{"formula": "RbTl2SmBr6", "sg": "R3", "xc": "r2SCAN+rVV10", "electron effective mass [electron masses]": 2.10}
{"formula": "Ca₂NiPd₃As₄", "sg": "P4̄m2, No. 115", "xc": "r2SCAN", "formation energy [eV per atom]": -0.73}
{"formula": "Sc₄MgAgGa₂", "sg": "R3̄m, No. 166", "xc": "r2SCAN", "interband ε2 (3 eV)": 11, "interband ε2 (5 eV)": 8.1}
{"formula": "BaSc₂O₄", "sg": "Pnma, No. 62", "xc": "r2SCAN", "electrons per atom (filled shells, Ba 5p)": 5.9, "band centre from the valence band top (filled shells, Ba 5p) [eV]": -10.46, "electrons per atom (filled shells, Sc 3d)": 1.2, "band centre from the valence band top (filled shells, Sc 3d) [eV]": -2.12, "electrons per atom (filled shells, O 2p)": 5.1, "band centre from the valence band top (filled shells, O 2p) [eV]": -1.63}
{"formula": "Li₂Tm₃Ge₃", "sg": "Cmcm, No. 63", "xc": "r2SCAN", "bulk modulus [GPa]": 66}
{"formula": "CeFe₂F₈", "sg": "Cm, No. 8", "xc": "r2SCAN+U", "mean Bader basin volume (Ce) [Å³]": 17.3, "mean Bader basin volume (Fe) [Å³]": 8.5, "mean Bader basin volume (F) [Å³]": 13.8}
{"formula": "EuAgTiO₄", "sg": "Pbcm, No. 57", "xc": "r2SCAN", "states at the Fermi level [per eV per atom]": 0.044}
{"formula": "Ca₄NiZn", "sg": "C2/c, No. 15", "xc": "r2SCAN", "states at the Fermi level [per eV per atom]": 0.60}
{"formula": "LiInCl2", "sg": "Ima2", "xc": "r2SCAN+rVV10", "electrons per atom (filled shells, In 5s)": 1.7, "band centre from the valence band top (filled shells, In 5s) [eV]": -2.60, "electrons per atom (filled shells, In 5p)": 0.9, "electrons per atom (filled shells, Cl 3p)": 5.6, "band centre from the valence band top (filled shells, Cl 3p) [eV]": -3.10}
{"formula": "NiGeS", "sg": "Pca2₁, No. 29", "xc": "r2SCAN", "distance to the next valence band [eV]": 0.35}
{"formula": "CsBiGeI₆", "sg": "P312, No. 149", "xc": "r2SCAN+rVV10", "distance to the next valence band [eV]": 0.39}
{"formula": "Mg₂PdZn₃", "sg": "R3̄m, No. 166", "xc": "r2SCAN", "formation energy [eV per atom]": -0.41}